Simulation summary

crystal & symmetry & system & method & remark & result \\
\hline
MgLiAgO$_2$ & C2/m & - & vdW-DF-cx & doubtful & hole mass (harmonic mean over directions) 1.898 m_e \\
SnZrCl6 & R-3 & - & TASK & doubtful & hole mass (harmonic mean over directions) 1.306 m_e \\
KGdPo2 & P63/mmc & - & LDA+U & - & hole mass (harmonic mean over directions) 0.252 m_e; largest spin moment on one atom 6.906 μB \\
Cu$_2$SrSiS$_4$ & I$\bar{4}$2m & - & PBEsol+D3(BJ)+U & - & hole mass (harmonic mean over directions) 0.702 m_e \\
Ba$_2$Au$_2$Na$_2$TeSe$_3$ & P1 & - & r2SCAN & doubtful & hole mass (harmonic mean over directions) 0.708 m_e \\
SnMgTe$_2$ & P3m1 & - & r2SCAN & - & hole mass (harmonic mean over directions) 0.630 m_e \\
Zn$_5$HgMg$_2$Te$_8$ & P3m1 & - & r2SCAN+rVV10 & - & hole mass (harmonic mean over directions) 0.300 m_e \\
SnTi$_2$O$_6$ & P$\bar{3}$1m & - & TASK & doubtful & hole mass (harmonic mean over directions) 1.531 m_e \\
TlPtHfLi & F$\bar{4}$3m & - & LDA & - & hole mass (harmonic mean over directions) 0.506 m_e \\
PtNaO$_6$I & P312 & - & WC & - & hole mass (harmonic mean over directions) 1.832 m_e \\
CsAuZnSe2 & Cmme & - & r2SCAN+D4 & - & hole mass (harmonic mean over directions) 0.717 m_e \\
Al$_2$GeSe & I$\bar{4}$2d & - & PBEsol & - & hole mass (harmonic mean over directions) 0.522 m_e; shear modulus (Hill average) 30.83 GPa; Young's modulus (Hill average) 78.99 GPa; elastic constant C11 85.71 GPa; elastic constant C12 48.73 GPa \\
SrBaSeTe & R3m & - & SCAN & - & hole mass (harmonic mean over directions) 0.475 m_e \\
ScSi$_2$TaO$_8$ & I$\bar{4}$m2 & - & r2SCAN & - & hole mass (harmonic mean over directions) 2.466 m_e \\
AuMgRbSe$_2$ & P2/c & - & TASK & doubtful & hole mass (harmonic mean over directions) 0.872 m_e \\
monoclinic ordered Mg$_{0.75}$Cd$_{0.25}$S$_{0.25}$Se$_{0.25}$Te$_{0.5}$ & Cm & - & PBEsol & doubtful & hole mass (harmonic mean over directions) 0.389 m_e \\
InCuMg$_2$Se$_4$ & I$\bar{4}$2m & - & r2SCAN & - & hole mass (harmonic mean over directions) 0.519 m_e \\
SnPb$_2$CaTe$_4$ & P2/m & - & mBJ & doubtful & hole mass (harmonic mean over directions) 0.103 m_e \\
SnZrHfS$_6$ & P312 & - & TASK & - & hole mass (harmonic mean over directions) 0.966 m_e \\
Rb$_2$GeAs$_2$ & Ibam & - & r2SCAN & - & hole mass (harmonic mean over directions) 0.963 m_e \\
Pb$_3$SnSe$_2$Te$_2$ & Fmm2 & - & r2SCAN & doubtful: the gap is so narrow that the bands may be inverted & hole mass (harmonic mean over directions) 0.143 m_e \\
Li2O & Fm-3m & +3% uniaxial strain along [111] & PBEsol & - & hole mass (harmonic mean over directions) 1.374 m_e; energy relative to the unstrained cell 2.679 meV/atom; uniaxial stress, positive in tension 3.885 GPa \\
Pb$_5$SSe$_3$Te & R3m & - & HSE06 & doubtful & hole mass (harmonic mean over directions) 0.138 m_e \\
Na$_2$KSbO$_4$ & I$\bar{4}$2m & - & LDA & - & hole mass (harmonic mean over directions) 3.538 m_e \\
AlIn$_2$As$_2$P & Cm & - & r2SCAN & - & hole mass (harmonic mean over directions) 0.180 m_e \\
KTlSeS & Ima2 & - & PBEsol & - & hole mass (harmonic mean over directions) 0.918 m_e; shear modulus (Hill average) 12.37 GPa; Young's modulus (Hill average) 31.37 GPa; highest zone-centre vibration of the computed cell 268.3 cm⁻¹; energy of mixing from KTlSe2 and KTlS2 in the I4/mcm structure 5.222 meV/atom; Poisson's ratio (Hill average) 0.268 \\
Al$_2$Na$_2$Po$_3$Te & Fmm2 & - & PBEsol & doubtful & hole mass (harmonic mean over directions) 0.386 m_e \\
half-Heusler IrTiAs & - & - & SCAN+rVV10 & - & hole mass (harmonic mean over directions) 0.372 m_e \\
V$_2$YLaO$_8$ & I$\bar{4}$m2 & - & PBEsol & doubtful & hole mass (harmonic mean over directions) 1.510 m_e \\
BaAl2S4 & I422 & - & SG4 & doubtful & hole mass (harmonic mean over directions) 1.146 m_e \\
Zn$_2$SiSeS$_3$ & P1 & - & HSE06 & doubtful & hole mass (harmonic mean over directions) 0.700 m_e \\
Ag$_2$SrBaTe$_2$F$_2$ & P4mm & - & PBEsol & - & hole mass (harmonic mean over directions) 0.430 m_e; shear modulus (Hill average) 20.64 GPa; Young's modulus (Hill average) 54.52 GPa; elastic constant C11 94.10 GPa; elastic constant C12 31.01 GPa \\